## KSmTe₂ (space group R3̄m, no. 166)
PBEsol+U results
density of states within about 0.2 eV of the Fermi level: 1.008 states/eV per atom
mean Fermi velocity: 2.317 10⁵ m/s
spin polarisation near the Fermi level: 30.61 %
largest spin moment on one atom: 5.717 μB

## Mo₃S₄Se₂ (space group P3m1, no. 156)
rVV10 results
density of states within about 0.2 eV of the Fermi level: 0.490 states/eV per atom

## TiSn₂Se₆ (space group C2/m, no. 12), -3% (001) biaxial strain
optB88-vdW results
density of states within about 0.2 eV of the Fermi level: 0.345 states/eV per atom
energy relative to the unstrained cell: 11.13 meV/atom
mean in-plane stress, positive in tension: -2.348 GPa

## D022 VAl3 (space group I4/mmm), -1.6% uniaxial strain along [100]
r²SCAN results
density of states within about 0.2 eV of the Fermi level: 0.212 states/eV per atom
mean Fermi velocity: 2.082 10⁵ m/s
energy relative to the unstrained cell: 2.365 meV/atom
uniaxial stress, positive in tension: -3.247 GPa

## TiIr₂In (space group P4/mmm, no. 123), in the ScIr₂In lattice
rMS-RPBEl results
density of states within about 0.2 eV of the Fermi level: 0.508 states/eV per atom
mean Fermi velocity: 3.948 10⁵ m/s

## Ir₂PtNi (space group I4̄m2, no. 119), +1.5% (001) biaxial strain
rMS-RPBEl results
density of states within about 0.2 eV of the Fermi level: 1.171 states/eV per atom
mean Fermi velocity: 3.361 10⁵ m/s
energy relative to the unstrained cell: 9.294 meV/atom
mean in-plane stress, positive in tension: 7.050 GPa

## Ta₃Cu (space group Pm3̄n, no. 223), in the Ta₃Au lattice
r²SCAN results
density of states within about 0.2 eV of the Fermi level: 1.450 states/eV per atom

## La₂PTe (space group P4/mmm, no. 123), in the La₂AsTe lattice
SCAN results
density of states within about 0.2 eV of the Fermi level: 0.389 states/eV per atom
mean Fermi velocity: 6.799 10⁵ m/s